Computed values

Crystal, Space group, System, Theory, Remark, Result
Mn3Sn, P63/mmc, -, LDA, -, net spin moment 1.1 Bohr magnetons per atom
WReSSe3, Pmn21, "sheet, 2 layers", r²SCAN+D3(BJ), "doubtful: the cells may differ in a second way, such as a distortion that only some of them made, so their differences needn't come from the stated change", cleavage energy Ecl 0.5 J m-2
CsKMnCl4Br2, I-4m2, -, WC, -, highest spin magnetic moment among all atomic sites 2.821 μ_B
SnPtSe4, C2/m, "2D sheet, 1L", rev-vdW-DF2, -, E_vac − E_VBM 5.6 eV
BaScAuSe3 (010), P21/m, slab thickness = 6.1 Å, LDA, doubtful: it includes the strain energy of another functional's geometry, surface energy σ 0.7 J m-2
La2Ir4GeAs3, P-4m2, "neutral Ge-on-As antisite (Ge_As) (5-fold site), 30 atoms per supercell", r²SCAN, -, "avg. 1NN radial relaxation around the defect (+ outward, − inward) 0.015 Å; largest atomic shift in the host crystal 0.022 Å"
Y6MnAs2, P-62m, -, MACE-MPA-0 (machine-learned potential), -, mean atomic volume 25 Å³/atom
MgScCuZn, F-43m, -, r²SCAN, -, a 6.437 Å; volumetric mass density 4.935 g/cc; mean nearest-neighbor separation 2.787 Å; minimum interatomic distance 2.787 Å
Ta4Mo2ZnGa3, Amm2, -, r²SCAN, doubtful: the cell and its end members may not have kept one structure, mixing enthalpy with respect to P4/mbm Ta2MoGa2 and P4/mbm Ta2MoZn2 -26.57 meV/atom
InNbO4, P2/c, "Bi substituting for Nb, 1 in 4", MACE-MPA-0 (machine-learned potential), -, substitution energy 6.3 eV
Sr2Pd2Zn3 (110), C2/m, slab thickness = 11.4 Å, HSEsol, -, theoretical bandgap 0.0 eV
Sn5Ge7, P2, "neutral Ge-site vacancy (V_Ge) (site 4 of 4), 24 atoms per supercell", r²SCAN, -, density of states N(E) averaged over approximately EF ± 0.4 eV 0.237 states/eV per atom
RaPo3, P4/mbm, "(100) surface, 4.1 Å film", GGA-PBEsol, -, E_vac − E_VBM 4.2 eV
Ba2Cd2Sb3, C2/m, "Cd-site Zn (Zn_Cd) (site 1 of 2), site fraction 1/8", r²SCAN, -, a 18.23 Å; length of lattice vector b 4.851 Å; cell parameter along the c axis 13.49 Å; average bond length at the dopant site (4 nearest neighbors) 2.835 Å; change in cell volume per atom -0.892 %
ordered FeSi1.25Ge0.75, C2, -, PET-OMat-S (machine-learned potential), -, bulk modulus K 124 GPa
beta-ZrSi, -, "Si-site Ga (Ga_Si), site fraction 1/12", r²SCAN+SOC, -, density of states N(E) averaged over approximately EF ± 0.4 eV 0.300 states/eV per atom
YTe2, P4/nmm, "neutral N interstitial, 24-atom cell", r²SCAN, -, largest atomic shift in the host crystal 0.755 Å
FeNi4 (100), C2/m, slab thickness = 10.7 Å, MEAM (force field), -, surface energy σ 2.0 J m-2
Ba2Rh (10-10), P-3m1, slab thickness = 15.4 Å, PET-OMAD-S (machine-learned potential), -, surface energy σ 0.4 J m-2
Cs2Cu3HfF12, R-3m, -, r²SCAN0, not the ground state, theoretical ε(lowest unoccupied) − ε(highest occupied) 6.081 eV; highest spin magnetic moment among all atomic sites 0.870 μ_B
Co2PdNi (11-20), P-6m2, slab thickness = 3.8 Å, GGA-PBEsol, -, net spin moment 1.2 Bohr magnetons per atom
A15 Nb3Ge, -, "Ge-site Li (Li_Ge), 25% Li-doped", TM, "doubtful: the average over energy may be far from the value at the Fermi level itself, and can even change the other way", density of states N(E) averaged over approximately EF ± 0.4 eV 1.164 states/eV per atom
ordered In0.375Ga0.625As, Fmm2, "neutral In-site vacancy (V_In) (site 1 of 2), 32-atom cell, chemical potentials of the pure elements", r²SCAN, -, formation energy 3.5 eV
Rb2UO4, I4/mmm, "(100) surface, 4.3 Å film", HSE, -, E_vac − E_VBM 4.7 eV